Relaxed structures from a DFT study of the reaction H2O → OH* + H* (dissociative adsorption) on bare Au(111)

They can include metastable forms and reference structures, such as a clean host or a free molecule. Learned potentials proposed many of the starting structures, and made any amorphous part.

A slab (Au64H2O), relaxed in r2SCAN+rVV10 with the first 32 atoms held:
67
Lattice="11.5975 0 0 -5.7987 10.0437 0 0 0 25" pbc="T T F"
Au 0 1.674 6
Au 2.899 1.674 6
Au 5.799 1.674 6
Au 8.698 1.674 6
Au -1.45 4.185 6
Au 1.45 4.185 6
Au 4.349 4.185 6
Au 7.248 4.185 6
Au -2.899 6.696 6
Au 0 6.696 6
Au 2.899 6.696 6
Au 5.799 6.696 6
Au -4.349 9.207 6
Au -1.45 9.207 6
Au 1.45 9.207 6
Au 4.349 9.207 6
Au 1.45 0.837 8.367
Au 4.349 0.837 8.367
Au 7.248 0.837 8.367
Au 10.148 0.837 8.367
Au 0 3.348 8.367
Au 2.899 3.348 8.367
Au 5.799 3.348 8.367
Au 8.698 3.348 8.367
Au -1.45 5.859 8.367
Au 1.45 5.859 8.367
Au 4.349 5.859 8.367
Au 7.248 5.859 8.367
Au -2.899 8.37 8.367
Au 0 8.37 8.367
Au 2.899 8.37 8.367
Au 5.799 8.37 8.367
Au 2.892 0.004 10.714
Au 5.79 0.004 10.72
Au 8.688 0.004 10.714
Au 11.59 0.005 10.725
Au 1.441 2.514 10.726
Au 4.343 2.517 10.714
Au 7.237 2.517 10.714
Au 10.139 2.515 10.727
Au -0.009 5.029 10.716
Au 2.894 5.028 10.714
Au 5.79 5.027 10.721
Au 8.686 5.029 10.715
Au -1.459 7.538 10.719
Au 1.441 7.538 10.719
Au 4.342 7.534 10.712
Au 7.24 7.534 10.713
Au -0.014 1.699 13.094
Au 2.901 1.677 13.104
Au 5.786 1.682 13.117
Au 8.671 1.678 13.103
Au -1.47 4.208 13.103
Au 1.444 4.208 13.1
Au 4.338 4.192 13.112
Au 7.233 4.193 13.114
Au -2.913 6.703 13.117
Au -0.013 6.708 13.112
Au 2.888 6.703 13.114
Au 5.787 6.705 13.115
Au -4.351 9.203 13.1
Au -1.459 9.213 13.118
Au 1.435 9.214 13.116
Au 4.327 9.203 13.097
O -0.011 1.373 15.707
H 0.736 0.763 15.75
H 10.808 0.804 15.758

A slab (Au64H2O), relaxed in r2SCAN+rVV10 with the first 32 atoms held:
67
Lattice="11.5975 0 0 -5.7987 10.0437 0 0 0 25" pbc="T T F"
Au 0 1.674 6
Au 2.899 1.674 6
Au 5.799 1.674 6
Au 8.698 1.674 6
Au -1.45 4.185 6
Au 1.45 4.185 6
Au 4.349 4.185 6
Au 7.248 4.185 6
Au -2.899 6.696 6
Au 0 6.696 6
Au 2.899 6.696 6
Au 5.799 6.696 6
Au -4.349 9.207 6
Au -1.45 9.207 6
Au 1.45 9.207 6
Au 4.349 9.207 6
Au 1.45 0.837 8.367
Au 4.349 0.837 8.367
Au 7.248 0.837 8.367
Au 10.148 0.837 8.367
Au 0 3.348 8.367
Au 2.899 3.348 8.367
Au 5.799 3.348 8.367
Au 8.698 3.348 8.367
Au -1.45 5.859 8.367
Au 1.45 5.859 8.367
Au 4.349 5.859 8.367
Au 7.248 5.859 8.367
Au -2.899 8.37 8.367
Au 0 8.37 8.367
Au 2.899 8.37 8.367
Au 5.799 8.37 8.367
Au 2.893 0.008 10.712
Au 5.785 0.007 10.714
Au 8.688 0.005 10.727
Au 11.588 0.005 10.724
Au 1.444 2.518 10.712
Au 4.338 2.516 10.721
Au 7.235 2.518 10.714
Au 10.138 2.518 10.714
Au -0.01 5.026 10.718
Au 2.89 5.024 10.713
Au 5.789 5.024 10.713
Au 8.688 5.028 10.719
Au -1.461 7.538 10.719
Au 1.437 7.537 10.715
Au 4.341 7.539 10.724
Au 7.24 7.538 10.714
Au -0.007 1.695 13.096
Au 2.885 1.681 13.116
Au 5.781 1.683 13.115
Au 8.677 1.698 13.1
Au -1.464 4.194 13.115
Au 1.437 4.191 13.113
Au 4.337 4.192 13.112
Au 7.233 4.192 13.115
Au -2.911 6.7 13.115
Au -0.018 6.7 13.11
Au 2.877 6.691 13.098
Au 5.796 6.693 13.1
Au -4.346 9.212 13.099
Au -1.464 9.215 13.116
Au 1.415 9.213 13.101
Au 4.317 9.218 13.09
O 4.636 9.17 15.701
H 5.472 9.653 15.71
H 4.893 8.245 15.799

A slab (Au64H2O), relaxed in r2SCAN+rVV10 with the first 32 atoms held:
67
Lattice="11.5975 0 0 -5.7987 10.0437 0 0 0 25" pbc="T T F"
Au 0 1.674 6
Au 2.899 1.674 6
Au 5.799 1.674 6
Au 8.698 1.674 6
Au -1.45 4.185 6
Au 1.45 4.185 6
Au 4.349 4.185 6
Au 7.248 4.185 6
Au -2.899 6.696 6
Au 0 6.696 6
Au 2.899 6.696 6
Au 5.799 6.696 6
Au -4.349 9.207 6
Au -1.45 9.207 6
Au 1.45 9.207 6
Au 4.349 9.207 6
Au 1.45 0.837 8.367
Au 4.349 0.837 8.367
Au 7.248 0.837 8.367
Au 10.148 0.837 8.367
Au 0 3.348 8.367
Au 2.899 3.348 8.367
Au 5.799 3.348 8.367
Au 8.698 3.348 8.367
Au -1.45 5.859 8.367
Au 1.45 5.859 8.367
Au 4.349 5.859 8.367
Au 7.248 5.859 8.367
Au -2.899 8.37 8.367
Au 0 8.37 8.367
Au 2.899 8.37 8.367
Au 5.799 8.37 8.367
Au 2.89 0.004 10.714
Au 5.787 0.005 10.718
Au 8.685 0.004 10.715
Au 11.588 0.007 10.725
Au 1.44 2.516 10.723
Au 4.341 2.518 10.712
Au 7.234 2.518 10.714
Au 10.137 2.516 10.725
Au -0.011 5.028 10.713
Au 2.893 5.028 10.711
Au 5.788 5.027 10.72
Au 8.684 5.029 10.713
Au -1.46 7.538 10.719
Au 1.438 7.537 10.718
Au 4.339 7.535 10.713
Au 7.238 7.535 10.713
Au -0.031 1.675 13.09
Au 2.899 1.677 13.099
Au 5.782 1.682 13.115
Au 8.664 1.679 13.1
Au -1.47 4.206 13.101
Au 1.439 4.206 13.096
Au 4.333 4.191 13.111
Au 7.231 4.193 13.111
Au -2.916 6.702 13.114
Au -0.016 6.705 13.113
Au 2.885 6.702 13.111
Au 5.784 6.701 13.11
Au -4.354 9.203 13.101
Au -1.463 9.211 13.115
Au 1.429 9.211 13.109
Au 4.324 9.2 13.097
O 0.237 1.816 15.703
H 1.126 1.444 15.759
H 0.371 2.77 15.768

A slab (Au64H2O), relaxed in r2SCAN+rVV10 with the first 32 atoms held:
67
Lattice="11.5975 0 0 -5.7987 10.0437 0 0 0 25" pbc="T T F"
Au 0 1.674 6
Au 2.899 1.674 6
Au 5.799 1.674 6
Au 8.698 1.674 6
Au -1.45 4.185 6
Au 1.45 4.185 6
Au 4.349 4.185 6
Au 7.248 4.185 6
Au -2.899 6.696 6
Au 0 6.696 6
Au 2.899 6.696 6
Au 5.799 6.696 6
Au -4.349 9.207 6
Au -1.45 9.207 6
Au 1.45 9.207 6
Au 4.349 9.207 6
Au 1.45 0.837 8.367
Au 4.349 0.837 8.367
Au 7.248 0.837 8.367
Au 10.148 0.837 8.367
Au 0 3.348 8.367
Au 2.899 3.348 8.367
Au 5.799 3.348 8.367
Au 8.698 3.348 8.367
Au -1.45 5.859 8.367
Au 1.45 5.859 8.367
Au 4.349 5.859 8.367
Au 7.248 5.859 8.367
Au -2.899 8.37 8.367
Au 0 8.37 8.367
Au 2.899 8.37 8.367
Au 5.799 8.37 8.367
Au -0.009 0.016 10.724
Au 2.886 0.001 10.714
Au 1.437 2.517 10.712
Au 4.334 2.522 10.702
Au -0.009 5.021 10.719
Au 2.866 5.02 10.724
Au 5.794 5.024 10.711
Au -1.456 7.535 10.704
Au 1.455 7.527 10.702
Au 4.341 7.526 10.697
Au 7.232 7.531 10.698
Au 0 10.04 10.704
Au 2.901 10.042 10.714
Au 7.262 2.524 10.76
Au 10.138 2.525 10.777
Au 8.709 4.992 10.778
Au 5.749 1.656 13.047
Au 8.691 1.424 13.087
Au 0.03 1.585 13.142
Au 2.903 1.651 13.105
Au 4.264 4.192 13.116
Au 7.003 4.306 13.107
Au -2.919 6.738 13.059
Au 2.893 6.701 13.132
Au 0.022 6.797 13.107
Au 5.755 6.756 13.126
Au 4.375 9.139 13.124
Au -4.339 9.188 13.121
Au -1.474 9.221 13.117
Au 1.408 9.157 13.119
Au 1.53 4.207 13.216
Au -1.289 4.396 13.166
H 0.093 3.271 13.911
O 8.623 3.311 14.333
H 8.574 3.287 15.297

A slab (Au64H2O), relaxed in r2SCAN+rVV10 with the first 32 atoms held:
67
Lattice="11.5975 0 0 -5.7987 10.0437 0 0 0 25" pbc="T T F"
Au 0 1.674 6
Au 2.899 1.674 6
Au 5.799 1.674 6
Au 8.698 1.674 6
Au -1.45 4.185 6
Au 1.45 4.185 6
Au 4.349 4.185 6
Au 7.248 4.185 6
Au -2.899 6.696 6
Au 0 6.696 6
Au 2.899 6.696 6
Au 5.799 6.696 6
Au -4.349 9.207 6
Au -1.45 9.207 6
Au 1.45 9.207 6
Au 4.349 9.207 6
Au 1.45 0.837 8.367
Au 4.349 0.837 8.367
Au 7.248 0.837 8.367
Au 10.148 0.837 8.367
Au 0 3.348 8.367
Au 2.899 3.348 8.367
Au 5.799 3.348 8.367
Au 8.698 3.348 8.367
Au -1.45 5.859 8.367
Au 1.45 5.859 8.367
Au 4.349 5.859 8.367
Au 7.248 5.859 8.367
Au -2.899 8.37 8.367
Au 0 8.37 8.367
Au 2.899 8.37 8.367
Au 5.799 8.37 8.367
Au 2.897 0.005 10.701
Au 5.793 0.007 10.701
Au 1.445 2.526 10.73
Au 4.348 2.52 10.701
Au 7.242 2.514 10.716
Au -2.895 5.021 10.717
Au 0 5.018 10.703
Au 2.886 5.012 10.723
Au 5.785 5.022 10.697
Au -1.443 7.521 10.729
Au 1.44 7.516 10.722
Au 4.343 7.534 10.713
Au 7.243 7.53 10.701
Au 8.713 0.014 10.757
Au 11.579 0.016 10.754
Au -1.448 2.507 10.78
Au 2.973 1.67 13.118
Au 5.728 1.669 13.13
Au 0.223 1.774 13.107
Au 8.477 1.804 13.103
Au -1.505 4.226 13.123
Au 4.351 4.181 13.131
Au 7.2 4.249 13.116
Au 2.876 6.65 13.127
Au 5.822 6.638 13.12
Au -2.921 6.725 13.125
Au 4.356 8.971 13.092
Au -4.313 9.19 13.062
Au -1.455 9.202 13.117
Au 1.405 9.195 13.053
Au 1.528 4.222 13.221
Au -0.025 6.744 13.195
H -0.002 4.991 13.961
O 10.13 0.843 14.331
H 10.127 0.833 15.297

A slab (Au64H2O), relaxed in r2SCAN+rVV10 with the first 32 atoms held:
67
Lattice="11.5975 0 0 -5.7987 10.0437 0 0 0 25" pbc="T T F"
Au 0 1.674 6
Au 2.899 1.674 6
Au 5.799 1.674 6
Au 8.698 1.674 6
Au -1.45 4.185 6
Au 1.45 4.185 6
Au 4.349 4.185 6
Au 7.248 4.185 6
Au -2.899 6.696 6
Au 0 6.696 6
Au 2.899 6.696 6
Au 5.799 6.696 6
Au -4.349 9.207 6
Au -1.45 9.207 6
Au 1.45 9.207 6
Au 4.349 9.207 6
Au 1.45 0.837 8.367
Au 4.349 0.837 8.367
Au 7.248 0.837 8.367
Au 10.148 0.837 8.367
Au 0 3.348 8.367
Au 2.899 3.348 8.367
Au 5.799 3.348 8.367
Au 8.698 3.348 8.367
Au -1.45 5.859 8.367
Au 1.45 5.859 8.367
Au 4.349 5.859 8.367
Au 7.248 5.859 8.367
Au -2.899 8.37 8.367
Au 0 8.37 8.367
Au 2.899 8.37 8.367
Au 5.799 8.37 8.367
Au -0.016 0.03 10.722
Au 2.882 0.006 10.7
Au 5.801 0 10.703
Au -1.456 2.521 10.721
Au 1.437 2.518 10.71
Au 4.341 2.52 10.712
Au 7.242 2.514 10.703
Au 2.881 5.02 10.723
Au 5.792 5.036 10.697
Au 1.45 7.53 10.713
Au 4.351 7.543 10.696
Au 7.245 7.534 10.711
Au 2.906 10.04 10.7
Au -2.869 5.026 10.778
Au -0.018 5.021 10.777
Au -1.455 7.513 10.758
Au -1.46 9.253 13.046
Au 8.619 1.599 13.103
Au 2.921 1.678 13.103
Au 5.774 1.684 13.114
Au 1.542 4.2 13.139
Au 4.371 4.183 13.119
Au 7.201 4.178 13.057
Au 2.97 6.704 13.12
Au 5.725 6.701 13.123
Au -3.125 6.846 13.108
Au 0.211 6.82 13.087
Au 4.34 9.207 13.13
Au -4.4 9.273 13.11
Au 1.47 9.261 13.115
Au 0.021 1.591 13.213
Au -1.556 3.936 13.173
H 0.113 3.301 13.911
O -1.459 5.935 14.337
H -1.46 5.979 15.301

A slab (Au64H2O), relaxed in r2SCAN+rVV10 with the first 32 atoms held:
67
Lattice="11.5975 0 0 -5.7987 10.0437 0 0 0 25" pbc="T T F"
Au 0 1.674 6
Au 2.899 1.674 6
Au 5.799 1.674 6
Au 8.698 1.674 6
Au -1.45 4.185 6
Au 1.45 4.185 6
Au 4.349 4.185 6
Au 7.248 4.185 6
Au -2.899 6.696 6
Au 0 6.696 6
Au 2.899 6.696 6
Au 5.799 6.696 6
Au -4.349 9.207 6
Au -1.45 9.207 6
Au 1.45 9.207 6
Au 4.349 9.207 6
Au 1.45 0.837 8.367
Au 4.349 0.837 8.367
Au 7.248 0.837 8.367
Au 10.148 0.837 8.367
Au 0 3.348 8.367
Au 2.899 3.348 8.367
Au 5.799 3.348 8.367
Au 8.698 3.348 8.367
Au -1.45 5.859 8.367
Au 1.45 5.859 8.367
Au 4.349 5.859 8.367
Au 7.248 5.859 8.367
Au -2.899 8.37 8.367
Au 0 8.37 8.367
Au 2.899 8.37 8.367
Au 5.799 8.37 8.367
Au 5.797 0 10.713
Au 8.694 0.015 10.721
Au 11.589 0.002 10.711
Au 4.351 2.522 10.702
Au 7.249 2.518 10.71
Au -2.899 5.024 10.722
Au 2.893 5.023 10.708
Au 5.825 5.019 10.72
Au -1.456 7.537 10.702
Au 1.454 7.528 10.698
Au 4.352 7.525 10.696
Au 7.235 7.529 10.7
Au -2.908 10.041 10.704
Au -1.451 2.528 10.775
Au 1.426 2.525 10.758
Au -0.022 4.994 10.779
Au -0.003 1.429 13.086
Au 8.655 1.582 13.128
Au 2.929 1.655 13.053
Au 5.777 1.651 13.1
Au 4.419 4.198 13.106
Au 1.681 4.301 13.104
Au -0.003 6.74 13.06
Au 5.793 6.699 13.13
Au -2.937 6.801 13.114
Au 2.925 6.756 13.114
Au 4.312 9.139 13.111
Au -4.326 9.157 13.122
Au -1.444 9.223 13.126
Au 1.422 9.188 13.115
Au 7.148 4.207 13.222
Au -1.633 4.397 13.17
H 8.568 3.257 13.911
O 0.042 3.323 14.333
H 0.072 3.306 15.298
